Relaxed structures from a DFT study of Cu at the Σ5 (210)[001] symmetric tilt grain boundary in bcc W

They can include metastable forms and reference structures, such as a clean host or a free molecule. Learned potentials proposed many of the starting structures, and made any amorphous part.

A periodic cell (CuW145), relaxed in r2SCAN with the first 21 atoms held:
146
Lattice="12.676 0 0 0 7.0861 0 0 0 26.4684" pbc="T T T"
W 3.169 1.642 0
W 10.769 1.749 0.143
W 0.669 1.755 0.319
W 5.544 4.136 1.034
W 2.366 4.169 1.057
W 8.754 4.179 1.052
W 11.907 4.211 1.064
W 7.132 6.47 1.429
W 4.016 6.428 1.463
W 10.299 6.393 1.517
W 0.834 6.362 1.565
W 5.504 6.362 24.903
W 2.322 6.428 25.006
W 8.715 6.393 24.951
W 11.882 6.47 25.039
W 0.794 4.136 25.435
W 3.972 4.169 25.412
W 7.107 4.211 25.404
W 10.26 4.179 25.416
W 5.669 1.755 26.15
W 8.245 1.749 26.325
W 5.562 1.431 2.302
W 8.783 1.403 2.4
W 2.384 1.381 2.489
W 11.902 1.366 2.525
W 0.799 3.513 3.138
W 3.966 3.527 3.107
W 7.157 3.531 3.096
W 10.335 3.526 3.123
W 5.568 5.68 3.717
W 2.396 5.657 3.774
W 8.732 5.671 3.755
W 11.899 5.654 3.794
W 0.808 0.665 4.534
W 3.99 0.67 4.489
W 7.146 0.677 4.469
W 10.307 0.669 4.517
W 2.394 2.801 5.241
W 5.564 2.804 5.196
W 8.73 2.805 5.225
W 11.897 2.804 5.267
W 0.806 4.93 5.918
W 3.98 4.928 5.895
W 7.145 4.932 5.886
W 10.309 4.933 5.909
W 2.396 7.041 6.635
W 5.564 7.046 6.602
W 8.724 7.044 6.633
W 11.888 7.041 6.66
W 3.976 2.066 7.342
W 7.141 2.071 7.337
W 0.802 2.068 7.361
W 10.305 2.071 7.353
W 2.39 4.193 8.018
W 5.557 4.192 7.997
W 8.721 4.2 8.026
W 11.892 4.2 8.048
W 3.974 6.329 8.742
W 7.148 6.337 8.733
W 0.79 6.336 8.758
W 10.304 6.33 8.779
W 2.393 1.33 9.498
W 5.549 1.331 9.481
W 8.721 1.336 9.509
W 11.885 1.333 9.53
W 0.808 3.472 10.126
W 3.969 3.473 10.121
W 7.123 3.474 10.11
W 10.3 3.488 10.118
W 2.366 5.618 10.784
W 5.568 5.619 10.764
W 8.657 5.606 10.888
W 11.931 5.6 10.921
W 0.761 0.604 11.788
W 3.966 0.587 11.776
W 7.167 0.622 11.764
W 10.305 0.586 11.807
W 2.378 2.824 12.181
W 5.553 2.816 12.177
W 8.716 2.925 12.181
W 11.884 2.926 12.19
Cu 3.989 4.923 12.628
W 1.661 5.437 13.318
W 6.332 5.448 13.275
W 8.982 5.382 13.445
W 11.689 5.373 13.488
W 10.301 2.933 14.289
W 0.753 2.976 14.278
W 3.959 2.951 14.265
W 7.174 2.988 14.269
W 5.548 0.749 14.726
W 2.376 0.752 14.735
W 8.704 0.752 14.755
W 11.885 0.763 14.779
W 3.961 5.753 15.383
W 7.167 5.748 15.673
W 0.755 5.753 15.694
W 10.297 5.758 15.741
W 2.364 3.637 16.307
W 5.551 3.633 16.298
W 8.732 3.606 16.351
W 11.866 3.612 16.361
W 3.953 1.463 16.94
W 0.791 1.47 16.989
W 7.12 1.468 16.97
W 10.298 1.466 17.012
W 2.389 6.448 17.684
W 5.516 6.447 17.669
W 8.709 6.445 17.742
W 11.884 6.445 17.757
W 3.951 4.319 18.389
W 7.118 4.305 18.433
W 0.79 4.305 18.459
W 10.297 4.3 18.486
W 2.368 2.174 19.105
W 5.529 2.172 19.09
W 8.705 2.166 19.127
W 11.881 2.169 19.142
W 3.942 0.045 19.81
W 7.11 0.045 19.821
W 10.298 0.047 19.871
W 0.79 0.05 19.863
W 5.526 5.01 20.538
W 2.367 5.011 20.559
W 8.702 5.01 20.57
W 11.88 5.011 20.591
W 3.944 2.878 21.209
W 7.112 2.875 21.208
W 0.782 2.876 21.267
W 10.287 2.874 21.261
W 5.524 0.728 21.925
W 2.353 0.735 21.967
W 8.705 0.729 21.958
W 11.875 0.737 22.004
W 3.942 5.709 22.692
W 7.11 5.704 22.682
W 10.288 5.717 22.729
W 0.778 5.728 22.752
W 5.538 3.553 23.323
W 8.678 3.565 23.343
W 2.374 3.57 23.351
W 11.862 3.571 23.368
W 7.11 1.398 23.943
W 3.954 1.414 23.976
W 10.229 1.429 24.072
W 0.782 1.457 24.169

A periodic cell (CuW145), relaxed in r2SCAN with the first 21 atoms held:
146
Lattice="12.676 0 0 0 7.0861 0 0 0 26.4684" pbc="T T T"
W 3.169 1.642 0
W 10.769 1.749 0.143
W 0.669 1.755 0.319
W 5.544 4.136 1.034
W 2.366 4.169 1.057
W 8.754 4.179 1.052
W 11.907 4.211 1.064
W 7.132 6.47 1.429
W 4.016 6.428 1.463
W 10.299 6.393 1.517
W 0.834 6.362 1.565
W 5.504 6.362 24.903
W 2.322 6.428 25.006
W 8.715 6.393 24.951
W 11.882 6.47 25.039
W 0.794 4.136 25.435
W 3.972 4.169 25.412
W 7.107 4.211 25.404
W 10.26 4.179 25.416
W 5.669 1.755 26.15
W 8.245 1.749 26.325
W 5.561 1.431 2.303
W 8.785 1.402 2.398
W 2.385 1.382 2.49
W 11.904 1.367 2.526
W 0.801 3.512 3.139
W 3.968 3.527 3.107
W 7.159 3.531 3.095
W 10.337 3.526 3.122
W 5.57 5.679 3.717
W 2.398 5.657 3.777
W 8.735 5.671 3.752
W 11.904 5.654 3.795
W 0.812 0.664 4.535
W 3.991 0.67 4.49
W 7.148 0.676 4.467
W 10.312 0.669 4.516
W 2.397 2.802 5.248
W 5.566 2.805 5.196
W 8.733 2.803 5.217
W 11.902 2.804 5.268
W 0.811 4.931 5.92
W 3.982 4.929 5.894
W 7.147 4.93 5.886
W 10.315 4.931 5.908
W 2.397 7.041 6.646
W 5.566 7.046 6.601
W 8.725 7.044 6.622
W 11.901 7.04 6.662
W 3.98 2.069 7.342
W 7.145 2.067 7.336
W 0.808 2.068 7.36
W 10.312 2.069 7.355
W 2.397 4.199 8.035
W 5.563 4.192 7.996
W 8.727 4.192 8.01
W 11.898 4.199 8.05
W 3.969 6.336 8.737
W 7.143 6.328 8.736
W 0.808 6.329 8.784
W 10.322 6.335 8.756
W 2.389 1.336 9.513
W 5.565 1.33 9.479
W 8.717 1.329 9.494
W 11.899 1.331 9.533
W 0.807 3.487 10.121
W 3.986 3.472 10.113
W 7.138 3.474 10.118
W 10.299 3.471 10.122
W 5.535 5.62 10.76
W 8.738 5.616 10.784
W 2.454 5.605 10.886
W 11.856 5.598 10.927
W 0.791 0.585 11.81
W 3.934 0.62 11.764
W 7.133 0.587 11.773
W 10.338 0.601 11.79
W 5.546 2.805 12.176
W 8.72 2.83 12.179
W 2.38 2.919 12.182
W 11.888 2.931 12.192
Cu 7.093 4.924 12.625
W 4.739 5.432 13.268
W 9.405 5.449 13.326
W 2.082 5.38 13.44
W 12.051 5.374 13.497
W 0.779 2.933 14.291
W 3.907 2.983 14.272
W 7.124 2.954 14.264
W 10.328 2.98 14.276
W 5.525 0.747 14.724
W 8.698 0.752 14.732
W 2.367 0.752 14.759
W 11.863 0.766 14.782
W 7.108 5.753 15.379
W 3.899 5.749 15.668
W 0.775 5.76 15.742
W 10.315 5.755 15.699
W 5.519 3.634 16.297
W 8.708 3.636 16.303
W 2.34 3.608 16.354
W 11.882 3.613 16.362
W 7.11 1.464 16.934
W 0.771 1.467 17.017
W 3.944 1.467 16.976
W 10.278 1.472 16.987
W 2.358 6.445 17.747
W 5.546 6.447 17.668
W 8.676 6.45 17.678
W 11.865 6.445 17.759
W 3.944 4.306 18.438
W 7.112 4.319 18.383
W 0.771 4.3 18.493
W 10.277 4.307 18.454
W 2.356 2.167 19.134
W 5.527 2.173 19.089
W 8.694 2.175 19.098
W 11.86 2.169 19.142
W 3.944 0.046 19.831
W 7.112 0.045 19.801
W 10.275 0.049 19.849
W 0.768 0.049 19.885
W 5.529 5.011 20.537
W 8.692 5.013 20.549
W 2.357 5.01 20.58
W 11.861 5.011 20.591
W 3.942 2.875 21.224
W 7.11 2.881 21.193
W 10.273 2.876 21.25
W 0.769 2.875 21.279
W 5.526 0.729 21.925
W 8.697 0.733 21.944
W 2.345 0.732 21.982
W 11.86 0.738 22.004
W 3.942 5.709 22.698
W 7.11 5.705 22.677
W 10.276 5.72 22.721
W 0.768 5.727 22.761
W 5.539 3.553 23.323
W 8.675 3.567 23.337
W 2.37 3.568 23.357
W 11.853 3.571 23.368
W 7.109 1.4 23.94
W 3.955 1.414 23.979
W 10.223 1.431 24.069
W 0.774 1.456 24.17

A periodic cell (CuW145), relaxed in r2SCAN with the first 21 atoms held:
146
Lattice="12.676 0 0 0 7.0861 0 0 0 26.4684" pbc="T T T"
W 3.169 1.642 0
W 10.769 1.749 0.143
W 0.669 1.755 0.319
W 5.544 4.136 1.034
W 2.366 4.169 1.057
W 8.754 4.179 1.052
W 11.907 4.211 1.064
W 7.132 6.47 1.429
W 4.016 6.428 1.463
W 10.299 6.393 1.517
W 0.834 6.362 1.565
W 5.504 6.362 24.903
W 2.322 6.428 25.006
W 8.715 6.393 24.951
W 11.882 6.47 25.039
W 0.794 4.136 25.435
W 3.972 4.169 25.412
W 7.107 4.211 25.404
W 10.26 4.179 25.416
W 5.669 1.755 26.15
W 8.245 1.749 26.325
W 5.562 1.433 2.304
W 8.784 1.403 2.397
W 2.387 1.382 2.49
W 11.905 1.367 2.525
W 0.803 3.513 3.138
W 3.969 3.528 3.11
W 7.158 3.531 3.095
W 10.337 3.527 3.121
W 5.569 5.681 3.722
W 8.733 5.672 3.749
W 2.401 5.658 3.779
W 11.905 5.655 3.79
W 0.816 0.665 4.535
W 3.992 0.672 4.494
W 7.145 0.678 4.468
W 10.311 0.668 4.512
W 5.565 2.807 5.205
W 8.731 2.805 5.213
W 2.399 2.803 5.251
W 11.902 2.803 5.258
W 0.815 4.93 5.919
W 3.984 4.931 5.898
W 7.144 4.932 5.885
W 10.314 4.931 5.906
W 5.561 7.047 6.615
W 8.722 7.046 6.616
W 11.901 7.041 6.646
W 2.407 7.041 6.652
W 3.981 2.071 7.345
W 7.143 2.072 7.335
W 10.311 2.067 7.35
W 0.813 2.068 7.361
W 2.398 4.2 8.042
W 5.563 4.2 8.017
W 8.726 4.194 8.003
W 11.899 4.193 8.027
W 7.131 6.338 8.729
W 10.311 6.331 8.748
W 0.821 6.335 8.761
W 3.98 6.329 8.771
W 2.397 1.332 9.528
W 5.557 1.337 9.5
W 8.728 1.332 9.485
W 11.889 1.329 9.505
W 0.797 3.473 10.125
W 3.978 3.487 10.113
W 7.153 3.476 10.108
W 10.305 3.475 10.125
W 8.702 5.622 10.76
W 11.907 5.617 10.794
W 2.359 5.598 10.925
W 5.623 5.608 10.88
W 0.834 0.601 11.792
W 3.961 0.585 11.802
W 7.101 0.628 11.759
W 10.302 0.589 11.782
W 8.714 2.81 12.178
W 11.89 2.835 12.182
W 2.383 2.932 12.191
W 5.546 2.919 12.177
Cu 10.255 4.926 12.632
W 7.897 5.433 13.261
W 12.566 5.451 13.335
W 5.24 5.385 13.429
W 2.536 5.376 13.497
W 3.946 2.934 14.287
W 0.82 2.98 14.277
W 7.075 2.987 14.269
W 10.293 2.953 14.267
W 8.692 0.749 14.724
W 11.865 0.757 14.744
W 2.352 0.766 14.778
W 5.536 0.75 14.751
W 10.276 5.754 15.386
W 7.069 5.75 15.663
W 0.803 5.755 15.703
W 3.942 5.759 15.738
W 5.509 3.607 16.347
W 8.69 3.634 16.299
W 11.874 3.64 16.311
W 2.371 3.613 16.36
W 10.281 1.464 16.944
W 0.764 1.473 16.991
W 3.937 1.467 17.008
W 7.117 1.468 16.969
W 5.529 6.446 17.737
W 8.72 6.447 17.67
W 11.842 6.45 17.691
W 2.35 6.447 17.755
W 7.118 4.306 18.43
W 10.282 4.319 18.398
W 0.763 4.307 18.462
W 3.937 4.301 18.478
W 2.345 2.168 19.137
W 5.527 2.167 19.12
W 8.703 2.175 19.094
W 11.858 2.177 19.111
W 7.127 0.045 19.821
W 10.286 0.049 19.824
W 3.931 0.045 19.857
W 0.753 0.052 19.864
W 8.704 5.013 20.547
W 2.345 5.01 20.582
W 5.529 5.009 20.56
W 11.857 5.013 20.568
W 3.936 2.873 21.238
W 7.116 2.877 21.208
W 10.279 2.881 21.231
W 0.761 2.877 21.268
W 5.526 0.726 21.939
W 8.706 0.734 21.942
W 2.336 0.732 21.983
W 11.858 0.741 21.989
W 3.937 5.707 22.707
W 7.117 5.705 22.682
W 10.281 5.721 22.714
W 0.761 5.729 22.752
W 5.54 3.552 23.329
W 8.681 3.567 23.336
W 2.364 3.568 23.357
W 11.852 3.574 23.36
W 7.113 1.399 23.942
W 3.952 1.413 23.982
W 10.229 1.431 24.066
W 0.771 1.458 24.169

A periodic cell (CuW145), relaxed in r2SCAN with the first 21 atoms held:
146
Lattice="12.676 0 0 0 7.0861 0 0 0 26.4684" pbc="T T T"
W 3.169 1.642 0
W 10.769 1.749 0.143
W 0.669 1.755 0.319
W 5.544 4.136 1.034
W 2.366 4.169 1.057
W 8.754 4.179 1.052
W 11.907 4.211 1.064
W 7.132 6.47 1.429
W 4.016 6.428 1.463
W 10.299 6.393 1.517
W 0.834 6.362 1.565
W 5.504 6.362 24.903
W 2.322 6.428 25.006
W 8.715 6.393 24.951
W 11.882 6.47 25.039
W 0.794 4.136 25.435
W 3.972 4.169 25.412
W 7.107 4.211 25.404
W 10.26 4.179 25.416
W 5.669 1.755 26.15
W 8.245 1.749 26.325
W 5.562 1.45 2.297
W 8.791 1.423 2.401
W 2.383 1.404 2.492
W 11.905 1.389 2.529
W 0.801 3.541 3.146
W 3.967 3.556 3.111
W 7.162 3.559 3.1
W 10.341 3.555 3.131
W 5.574 5.712 3.711
W 8.742 5.705 3.749
W 2.398 5.691 3.772
W 11.907 5.689 3.799
W 0.812 0.709 4.545
W 3.992 0.713 4.489
W 7.155 0.719 4.466
W 10.32 0.713 4.524
W 2.395 2.853 5.249
W 5.57 2.852 5.189
W 8.744 2.854 5.221
W 11.906 2.853 5.278
W 0.811 4.984 5.934
W 3.983 4.984 5.888
W 7.155 4.987 5.877
W 10.325 4.987 5.922
W 2.397 0.015 6.637
W 5.571 0.021 6.583
W 8.74 0.02 6.617
W 11.906 0.018 6.685
W 3.981 2.138 7.336
W 7.155 2.141 7.325
W 0.807 2.137 7.386
W 10.325 2.14 7.375
W 2.397 4.268 8.033
W 5.569 4.265 7.971
W 8.742 4.268 8.012
W 11.906 4.262 8.088
W 3.978 6.41 8.72
W 7.155 6.412 8.706
W 0.804 6.409 8.801
W 10.337 6.412 8.785
W 2.393 1.419 9.501
W 5.568 1.428 9.45
W 8.742 1.426 9.488
W 11.907 1.414 9.614
W 4.001 3.564 10.111
W 7.13 3.572 10.101
W 0.819 3.566 10.176
W 10.311 3.565 10.172
W 5.561 5.716 10.703
W 2.435 5.684 10.817
W 8.718 5.694 10.761
W 11.904 5.657 10.981
W 3.951 0.707 11.704
W 7.175 0.731 11.68
W 0.765 0.596 11.887
W 10.368 0.624 11.861
Cu 11.902 2.814 12.08
W 2.422 2.909 12.178
W 5.559 2.89 12.17
W 8.692 2.92 12.176
W 6.943 5.353 12.932
W 4.35 5.357 13.051
W 1.825 5.343 13.332
W 9.437 5.419 13.255
W 11.938 5.084 13.575
W 10.331 2.833 14.246
W 0.753 2.814 14.252
W 3.926 2.925 14.275
W 7.137 2.95 14.263
W 5.543 0.607 14.662
W 2.373 0.692 14.725
W 8.682 0.677 14.693
W 11.858 0.694 14.741
W 7.13 5.642 15.544
W 3.884 5.659 15.609
W 0.755 5.683 15.709
W 10.302 5.671 15.702
W 2.326 3.528 16.326
W 5.52 3.534 16.321
W 8.725 3.527 16.314
W 11.87 3.511 16.343
W 7.105 1.381 16.934
W 0.769 1.387 16.992
W 3.939 1.385 16.959
W 10.282 1.385 16.981
W 2.357 6.375 17.725
W 5.523 6.373 17.683
W 8.688 6.375 17.705
W 11.865 6.373 17.746
W 3.936 4.239 18.429
W 7.109 4.239 18.41
W 0.767 4.234 18.469
W 10.283 4.235 18.455
W 2.353 2.11 19.118
W 5.522 2.111 19.096
W 8.694 2.111 19.105
W 11.862 2.105 19.137
W 3.936 7.076 19.823
W 7.107 7.075 19.805
W 0.769 7.081 19.873
W 10.279 7.079 19.854
W 5.523 4.96 20.54
W 2.354 4.96 20.571
W 8.693 4.963 20.556
W 11.864 4.962 20.582
W 3.938 2.831 21.218
W 7.107 2.833 21.199
W 10.275 2.832 21.25
W 0.768 2.834 21.273
W 5.522 0.691 21.927
W 8.697 0.694 21.95
W 2.344 0.696 21.977
W 11.862 0.7 22
W 3.939 5.678 22.692
W 7.108 5.674 22.674
W 10.277 5.689 22.719
W 0.768 5.698 22.755
W 5.536 3.529 23.325
W 8.675 3.543 23.342
W 2.369 3.544 23.358
W 11.854 3.547 23.369
W 7.109 1.38 23.941
W 3.952 1.395 23.978
W 10.226 1.413 24.068
W 0.774 1.442 24.168

A periodic cell (CuW145), relaxed in r2SCAN with the first 21 atoms held:
146
Lattice="12.676 0 0 0 7.0861 0 0 0 26.4684" pbc="T T T"
W 3.169 1.642 0
W 10.769 1.749 0.143
W 0.669 1.755 0.319
W 5.544 4.136 1.034
W 2.366 4.169 1.057
W 8.754 4.179 1.052
W 11.907 4.211 1.064
W 7.132 6.47 1.429
W 4.016 6.428 1.463
W 10.299 6.393 1.517
W 0.834 6.362 1.565
W 5.504 6.362 24.903
W 2.322 6.428 25.006
W 8.715 6.393 24.951
W 11.882 6.47 25.039
W 0.794 4.136 25.435
W 3.972 4.169 25.412
W 7.107 4.211 25.404
W 10.26 4.179 25.416
W 5.669 1.755 26.15
W 8.245 1.749 26.325
W 5.564 1.444 2.301
W 8.787 1.415 2.397
W 2.385 1.395 2.487
W 11.904 1.385 2.528
W 0.802 3.531 3.142
W 3.969 3.544 3.108
W 7.158 3.548 3.097
W 10.336 3.545 3.126
W 5.571 5.7 3.709
W 2.399 5.681 3.774
W 8.735 5.695 3.752
W 11.903 5.679 3.786
W 0.81 0.694 4.535
W 3.993 0.7 4.491
W 7.148 0.705 4.469
W 10.313 0.698 4.517
W 2.398 2.832 5.243
W 5.566 2.844 5.207
W 8.731 2.835 5.218
W 11.901 2.841 5.265
W 0.811 4.966 5.921
W 3.983 4.965 5.888
W 7.146 4.966 5.88
W 10.314 4.968 5.91
W 5.567 0.001 6.596
W 8.729 0.002 6.616
W 2.397 7.083 6.632
W 11.898 7.079 6.654
W 3.984 2.118 7.342
W 7.142 2.12 7.336
W 0.811 2.115 7.366
W 10.309 2.116 7.358
W 2.399 4.244 8.022
W 8.725 4.245 8.009
W 5.562 4.262 8.031
W 11.899 4.246 8.054
W 3.964 6.391 8.719
W 7.155 6.391 8.711
W 0.799 6.38 8.769
W 10.321 6.381 8.761
W 2.398 1.391 9.491
W 5.561 1.356 9.503
W 8.721 1.394 9.483
W 11.896 1.375 9.53
W 0.817 3.537 10.135
W 3.998 3.548 10.115
W 10.297 3.538 10.129
W 7.117 3.553 10.11
Cu 5.552 5.762 10.652
W 2.435 5.676 10.781
W 8.69 5.679 10.762
W 11.896 5.636 10.946
W 0.772 0.634 11.79
W 10.34 0.641 11.782
W 3.934 0.693 11.775
W 7.181 0.705 11.764
W 2.421 2.906 12.167
W 5.554 2.871 12.165
W 8.685 2.921 12.164
W 11.888 2.954 12.196
W 6.873 5.325 12.914
W 4.265 5.311 12.957
W 1.775 5.396 13.304
W 9.35 5.433 13.284
W 11.894 5.33 13.554
W 0.774 2.896 14.285
W 10.306 2.907 14.28
W 3.933 2.958 14.266
W 7.148 2.976 14.259
W 5.54 0.628 14.631
W 2.396 0.693 14.706
W 8.671 0.691 14.691
W 11.87 0.732 14.787
W 7.135 5.668 15.527
W 3.913 5.672 15.554
W 0.774 5.707 15.732
W 10.292 5.705 15.727
W 2.345 3.549 16.339
W 5.53 3.549 16.315
W 8.72 3.55 16.333
W 11.873 3.564 16.363
W 3.945 1.396 16.947
W 7.112 1.396 16.932
W 0.777 1.415 17.005
W 10.286 1.415 16.997
W 2.369 6.394 17.722
W 5.528 6.388 17.674
W 8.689 6.396 17.71
W 11.87 6.398 17.759
W 3.942 4.258 18.421
W 7.113 4.258 18.411
W 0.776 4.256 18.482
W 10.284 4.258 18.472
W 2.36 2.125 19.121
W 5.526 2.122 19.092
W 8.695 2.126 19.111
W 11.868 2.127 19.143
W 3.943 0.003 19.819
W 7.108 0.003 19.806
W 0.777 0.011 19.876
W 10.282 0.01 19.86
W 5.526 4.972 20.541
W 2.36 4.974 20.572
W 8.695 4.976 20.56
W 11.868 4.976 20.59
W 3.942 2.842 21.217
W 7.109 2.844 21.2
W 0.773 2.845 21.276
W 10.277 2.844 21.256
W 5.524 0.7 21.926
W 2.348 0.706 21.977
W 8.698 0.703 21.952
W 11.866 0.711 22.005
W 3.942 5.686 22.694
W 7.108 5.681 22.676
W 10.279 5.698 22.723
W 0.771 5.708 22.756
W 5.538 3.534 23.325
W 8.676 3.549 23.342
W 2.371 3.551 23.357
W 11.856 3.554 23.371
W 7.109 1.383 23.942
W 3.953 1.4 23.978
W 10.227 1.418 24.071
W 0.777 1.447 24.169

A periodic cell (CuW145), relaxed in r2SCAN with the first 21 atoms held:
146
Lattice="12.676 0 0 0 7.0861 0 0 0 26.4684" pbc="T T T"
W 3.169 1.642 0
W 10.769 1.749 0.143
W 0.669 1.755 0.319
W 5.544 4.136 1.034
W 2.366 4.169 1.057
W 8.754 4.179 1.052
W 11.907 4.211 1.064
W 7.132 6.47 1.429
W 4.016 6.428 1.463
W 10.299 6.393 1.517
W 0.834 6.362 1.565
W 5.504 6.362 24.903
W 2.322 6.428 25.006
W 8.715 6.393 24.951
W 11.882 6.47 25.039
W 0.794 4.136 25.435
W 3.972 4.169 25.412
W 7.107 4.211 25.404
W 10.26 4.179 25.416
W 5.669 1.755 26.15
W 8.245 1.749 26.325
W 5.56 1.444 2.299
W 8.783 1.417 2.399
W 2.384 1.398 2.491
W 11.903 1.38 2.522
W 0.799 3.531 3.142
W 3.966 3.547 3.113
W 7.156 3.549 3.097
W 10.335 3.543 3.123
W 5.566 5.704 3.718
W 8.731 5.692 3.742
W 2.398 5.682 3.771
W 11.903 5.677 3.79
W 0.813 0.694 4.535
W 3.987 0.7 4.493
W 7.144 0.706 4.468
W 10.307 0.698 4.515
W 2.395 2.838 5.249
W 5.564 2.836 5.199
W 8.729 2.843 5.224
W 11.897 2.834 5.259
W 0.809 4.965 5.921
W 3.979 4.965 5.898
W 7.141 4.967 5.879
W 10.309 4.967 5.9
W 5.556 0.002 6.6
W 8.718 -0.001 6.611
W 2.398 7.079 6.643
W 11.9 7.082 6.643
W 3.978 2.116 7.35
W 7.141 2.12 7.335
W 0.803 2.114 7.366
W 10.302 2.119 7.352
W 2.39 4.245 8.046
W 5.558 4.244 8.001
W 11.89 4.243 8.03
W 8.72 4.263 8.038
W 7.12 6.392 8.71
W 10.317 6.392 8.727
W 0.812 6.38 8.769
W 3.963 6.379 8.754
W 2.386 1.374 9.524
W 5.556 1.394 9.476
W 8.716 1.354 9.509
W 11.884 1.392 9.498
W 0.786 3.537 10.134
W 3.979 3.537 10.124
W 7.155 3.552 10.11
W 10.275 3.551 10.119
Cu 8.711 5.765 10.653
W 5.586 5.679 10.763
W 11.845 5.676 10.782
W 2.386 5.635 10.942
W 0.824 0.635 11.788
W 3.931 0.64 11.776
W 7.092 0.703 11.761
W 10.342 0.695 11.783
W 5.578 2.909 12.162
W 8.71 2.871 12.167
W 11.845 2.921 12.17
W 2.38 2.952 12.194
W 7.379 5.317 12.921
W 9.989 5.317 12.95
W 4.895 5.414 13.28
W 12.47 5.426 13.307
W 2.348 5.327 13.551
W 0.796 2.901 14.281
W 3.942 2.901 14.28
W 7.102 2.968 14.26
W 10.316 2.964 14.267
W 8.707 0.627 14.633
W 5.573 0.685 14.69
W 11.845 0.699 14.712
W 2.369 0.729 14.778
W 7.101 5.666 15.529
W 10.319 5.672 15.554
W 0.784 5.704 15.734
W 3.944 5.702 15.722
W 5.52 3.547 16.331
W 8.708 3.548 16.319
W 11.891 3.55 16.343
W 2.363 3.561 16.359
W 7.122 1.393 16.934
W 0.777 1.414 17.002
W 3.947 1.411 16.991
W 10.287 1.397 16.95
W 5.545 6.393 17.707
W 8.706 6.387 17.678
W 11.861 6.393 17.726
W 2.361 6.397 17.754
W 7.12 4.256 18.411
W 10.288 4.257 18.43
W 0.775 4.255 18.481
W 3.946 4.255 18.463
W 2.357 2.124 19.137
W 5.535 2.122 19.106
W 8.704 2.123 19.098
W 11.864 2.126 19.126
W 3.944 0.006 19.846
W 7.127 0.001 19.807
W 10.284 0.005 19.832
W 0.765 0.011 19.875
W 2.356 4.974 20.581
W 5.534 4.972 20.55
W 8.703 4.973 20.552
W 11.864 4.974 20.58
W 3.944 2.841 21.233
W 7.117 2.843 21.2
W 10.28 2.843 21.24
W 0.768 2.844 21.275
W 5.531 0.698 21.933
W 8.705 0.704 21.945
W 2.345 0.705 21.983
W 11.862 0.711 21.997
W 3.943 5.686 22.701
W 7.117 5.681 22.677
W 10.281 5.697 22.715
W 0.768 5.707 22.755
W 5.541 3.534 23.328
W 8.68 3.547 23.339
W 2.369 3.55 23.36
W 11.854 3.555 23.366
W 7.113 1.384 23.942
W 3.954 1.4 23.982
W 10.23 1.417 24.068
W 0.772 1.446 24.169
